First-principles data

1. elementary step RuO3* → RuO2* + O* on O-covered Ru(0001) with 9.8 preadsorbed O atoms per nm², 1.02 nm² cell: optB88-vdW//rev-vdW-DF2 (remark: the same calculation in rev-vdW-DF2 missed its lab check on clean surfaces' barriers; any barrier to entering the layer is left out) transition-state energy relative to the gas-phase reactant -2.78 eV
2. reaction MoCp(CO)2(NO)* → Mo(CO)2(NO)* + (Cp)* on Mo(110) precovered with 1.1 (Cp) per nm², 1.75 nm² cell: rev-vdW-DF2 (remark: this method missed its lab check on clean surfaces' barriers; DFT didn't follow the whole path) transition-state energy relative to the gas-phase reactant -3.55 eV
3. dissociation of adsorbed O2 into 2 adsorbed O atoms on Ir(111) at an O precoverage of 5.8 nm⁻², 1.03 nm² cell: optB88-vdW//rev-vdW-DF2 (remark: the same calculation in rev-vdW-DF2 missed its lab check on clean surfaces' barriers; any barrier to entering the layer is left out) transition-state energy relative to the gas-phase reactant -1.16 eV
4. the reaction NH3* → NH2* + H* on Rh(111) precovered with 1.9 acac per nm², 1.57 nm² cell, acac: acetylacetonate: r²SCAN+rVV10//rev-vdW-DF2 (remark: the same calculation in rev-vdW-DF2 missed its lab check on clean surfaces' barriers; any barrier to entering the layer is left out; the slab's lower magnetic state isn't used) transition-state energy relative to the gas-phase reactant 0.16 eV